With HSE06-D3//r2SCAN+rVV10, we obtain for F adsorbed on Si(100)-(2×1):Br, one Br per dimer atom (adsorbate loading of 0.85 per nm²) (remark: not checked against measurements; a bond of the surface opens) an adsorption energy (negative if bound) of -3.44 eV and an adsorption energy (against half a free F2 molecule) of -2.66 eV. With r2SCAN+rVV10, we obtain for H2S adsorbed on bare monoclinic ZrO2(-111) (coverage 0.75 per nm², intact) (remark: not checked against measurements; at best metastable, as a reacted form is lower in r2SCAN+rVV10) an adsorption energy (negative if bound) of -0.84 eV. With rev-vdW-DF2, we obtain for AlEt3 adsorbed on bare CoSi2(111), ending in a Si-Co-Si trilayer (adsorbed as the whole molecule, 0.91 per square nanometre) (remark: not checked against measurements; counts from the monomer, though the vapour can be largely dimers; at best metastable, as a reacted form is lower in r2SCAN+rVV10) an adsorption energy (negative if bound) of -0.81 eV. Calculations on α-cristobalite SiO2(101) (4.9 single silanols per nm²) with adsorbed TiBr4 (adsorbed as the whole molecule, 0.61 per square nanometre) with ωB97M-V//r2SCAN+rVV10 (remark: the same calculation in r2SCAN+rVV10 missed its lab check) yield an adsorption energy (negative if bound) of -0.71 eV. With r2SCAN+rVV10, we obtain for BBr3 adsorbed on hydroxylated α-Al2O3(0001), with 15.3 bridging OH per nm² (coverage 0.73 per nm², intact) (remark: not checked against measurements; a bond of the surface opens) an adsorption energy (negative if bound) of -1.60 eV. Calculations on CH3OH/Mo(110) with 1.7 preadsorbed C6H5C2H5 per nm² (1.75 nm² cell, PhEt: ethylbenzene) with RPBE//rev-vdW-DF2 (remark: the same calculation in rev-vdW-DF2 missed its lab check on clean surfaces; the search may have missed a lower arrangement of the layer) yield an adsorption energy (negative if bound) of 0.15 eV. With rev-vdW-DF2, we obtain for cyclo[CH2CH2CH2CH2CH2]* on Ir(211) (remark: this method missed its lab check) an adsorption energy (negative if bound) of -0.74 eV and a formation energy (against CH4(g) and H2(g)) of 2.72 eV. Calculations on MoF6 adsorbed on hydroxylated monoclinic HfO2(-111), with 2.3 terminal OH and 2.3 bridging OH per nm² (coverage 0.76 per nm², intact) with r2SCAN+rVV10 (remark: not checked against measurements; partly dissociated, with a bond stretched by over 18%) yield an adsorption energy (negative if bound) of -2.80 eV.